ZrWGe (space group Pnma), (100) surface, 14.0 Å film
functional: r2SCAN+SOC
remark: doubtful: it includes the strain energy of another functional's geometry
surface energy per unit area: 3.01 J m-2

YAu2Si2 (space group I4/mmm), neutral Au_i, 25-atom cell
functional: r2SCAN meta-GGA
DOS within ~0.4 eV of EF: 0.254 states/eV per atom

Ti2Mo2Rh (space group I4/mmm)
functional: vdW-DF
DOS within ~0.2 eV of EF: 0.482 states/eV per atom

VTe3 (space group P21/m)
functional: vdW-DF-C09
DOS within ~0.2 eV of EF: 0.543 states/eV per atom
spin polarization near the Fermi level: 31.04 %
largest atomic spin magnetic moment: 0.742 μ_B